First-principles data

HISS run on Ag2 V3 (space group I4/mmm, tetragonal), (1 1 0) surface plane, 4.2 Å thin film finished: mean density of states in a window of roughly ±0.2 eV centred on E_F = 0.553 states/eV per atom
HSE06 run on Ti3Te4 (space group C2/m) finished: mean density of states in a window of roughly ±0.2 eV centred on E_F = 0.448 states/eV per atom
vdW-DF3-opt2 run on Co2ZnSi (space group Fm-3m) (remark: doubtful: the average over energy may be far from the value at the Fermi level itself, and can even change the other way) finished: mean density of states in a window of roughly ±0.2 eV centred on E_F = 0.673 states/eV per atom
MGGAC run on Ca1 Ni4 Si2 (space group I4/mcm, tetragonal), (1 0 1) surface plane, 5.1 Å thin film (remark: doubtful: the cells may differ in a second way, such as a distortion that only some of them made, so their differences needn't come from the stated change) finished: mean density of states in a window of roughly ±0.2 eV centred on E_F = 0.589 states/eV per atom
WC run on Ag2 Ca1 In1 (space group P6₃/mmc, hexagonal), (10-10) surface plane, 12.3 Å thin film finished: mean density of states in a window of roughly ±0.2 eV centred on E_F = 0.484 states/eV per atom
HSE06 run on Ti1 V2, slab model of the (10-10) surface, around 13 angstroms thick, outermost vanadium swapped out for niobium finished: mean density of states in a window of roughly ±0.2 eV centred on E_F = 1.053 states/eV per atom
PBEsol run on Sc2Sb (space group P4/nmm), (101) surface, 7.3 Å film finished: mean density of states in a window of roughly ±0.2 eV centred on E_F = 1.309 states/eV per atom
HISS run on O1 Ta1 (space group Pm-3m, cubic), (1 1 0) surface plane, 15.8 Å thin film finished: mean density of states in a window of roughly ±0.2 eV centred on E_F = 0.215 states/eV per atom
HSE06 run on Au1 Cu4 (space group I4/m, tetragonal), (1 1 0) surface plane, 4.1 Å thin film finished: mean density of states in a window of roughly ±0.2 eV centred on E_F = 0.210 states/eV per atom
LDA run on C3 Ta2 W1 (space group I4/mmm, tetragonal), (1 1 0) surface plane, 8.8 Å thin film finished: mean density of states in a window of roughly ±0.2 eV centred on E_F = 0.451 states/eV per atom
PBEsol run on LaAu2Ag2 (space group I4/mmm), (100) surface, 6.0 Å film finished: mean density of states in a window of roughly ±0.2 eV centred on E_F = 0.532 states/eV per atom
HSE06 run on Ta4Rh5 (space group I4/mmm), (100) surface, 12.6 Å film finished: mean density of states in a window of roughly ±0.2 eV centred on E_F = 0.549 states/eV per atom
r2SCAN run on Y3Cu4Zn2 (space group C2/m), (010) surface, 6.4 Å film finished: mean density of states in a window of roughly ±0.2 eV centred on E_F = 0.625 states/eV per atom
r2SCAN run on Ca2 Ge1 Si1 Zn2 (space group P-6m2, hexagonal), (11-20) surface plane, 6.3 Å thin film finished: mean density of states in a window of roughly ±0.2 eV centred on E_F = 0.391 states/eV per atom
HSE06 run on Ba3Ag2Sn2, (001) film, about 8 Å thick (on the ordered crystal's own axes), with Pb for the outermost Sn finished: mean density of states in a window of roughly ±0.2 eV centred on E_F = 0.721 states/eV per atom
r2SCAN run on Bi2 Sb1 Te1 (space group R-3m, rhombohedral) finished: mean density of states in a window of roughly ±0.2 eV centred on E_F = 0.626 states/eV per atom, mean Fermi speed = 10.16 10⁵ m/s
r2SCAN run on Au3 In2 Sb1 (space group Cmcm, orthorhombic), (0 1 0) surface plane, 7.4 Å thin film (remark: doubtful) finished: mean density of states in a window of roughly ±0.2 eV centred on E_F = 0.485 states/eV per atom
r²SCAN+D4 run on SrIn8 (space group I4/mmm), (100) surface, 9.8 Å film (remark: doubtful: the cells may differ in a second way, such as a distortion that only some of them made, so their differences needn't come from the stated change) finished: mean density of states in a window of roughly ±0.2 eV centred on E_F = 0.466 states/eV per atom
mBEEF run on As3 Y2 Zr1 (space group I4/mmm, tetragonal), (1 1 0) surface plane, 11.2 Å thin film finished: mean density of states in a window of roughly ±0.2 eV centred on E_F = 0.282 states/eV per atom
LDA run on BaRhB (space group P4/nmm), (100) surface, 9.7 Å film (remark: doubtful) finished: mean density of states in a window of roughly ±0.2 eV centred on E_F = 0.624 states/eV per atom
MS-B86bl run on Al3 Co1 Ni2 Zr3 (space group P-62m, hexagonal), (10-10) surface plane, 11.7 Å thin film finished: mean density of states in a window of roughly ±0.2 eV centred on E_F = 0.771 states/eV per atom
HSE06 run on Hf1 Ru1 Si1 (space group Pnma, orthorhombic), (0 1 0) surface plane, 8.1 Å thin film finished: mean density of states in a window of roughly ±0.2 eV centred on E_F = 0.493 states/eV per atom
r²SCAN+rVV10 run on Ir1 Ru1 (space group Pmma, orthorhombic), (0 0 1) surface plane, 9.4 Å thin film finished: mean density of states in a window of roughly ±0.2 eV centred on E_F = 1.471 states/eV per atom
PBEsol run on In3 Ir2 Mg3 Pt1 (space group P-62m, hexagonal), (10-10) surface plane, 13.2 Å thin film finished: mean density of states in a window of roughly ±0.2 eV centred on E_F = 0.404 states/eV per atom
optPBE-vdW run on RhPd4Ni4 (space group I4/mmm) finished: mean density of states in a window of roughly ±0.2 eV centred on E_F = 1.433 states/eV per atom, spin polarisation of the electronic states near the Fermi level = -63.72 %, maximum spin magnetic moment on a single atom = 0.922 μB
HSEsol run on In4Sn5 (space group C2/m), (010) surface, 7.2 Å film (remark: doubtful) finished: mean density of states in a window of roughly ±0.2 eV centred on E_F = 0.259 states/eV per atom
N12 run on In2 La1 Pd4, slab model of the (101) surface, with a thickness of about 9 Å, orientation given in the ordered crystal's own axes finished: mean density of states in a window of roughly ±0.2 eV centred on E_F = 0.467 states/eV per atom
PBEsol run on Hf2 Mo1 N2 Ti1 (space group Amm2, orthorhombic), (0 1 0) surface plane, 11.2 Å thin film finished: mean density of states in a window of roughly ±0.2 eV centred on E_F = 0.682 states/eV per atom
PBEsol run on Cu2 Fe1 In1 Se4 (space group I-42m, tetragonal) finished: mean density of states in a window of roughly ±0.2 eV centred on E_F = 0.549 states/eV per atom, spin polarisation of the electronic states near the Fermi level = -21.31 %, maximum spin magnetic moment on a single atom = 3.115 μB
PBEsol run on Ag3 Al6 Zn1 (space group P-3m1, trigonal), (10-10) surface plane, 5.1 Å thin film finished: mean density of states in a window of roughly ±0.2 eV centred on E_F = 0.349 states/eV per atom
TM run on Al2 Pd1 Pt8 (space group C2/m, monoclinic), (1 0 0) surface plane, 13.3 Å thin film finished: mean density of states in a window of roughly ±0.2 eV centred on E_F = 0.750 states/eV per atom
HISS+SOC run on Au1 Ge1 La1 Sr1 (space group F-43m, cubic) finished: mean density of states in a window of roughly ±0.2 eV centred on E_F = 0.137 states/eV per atom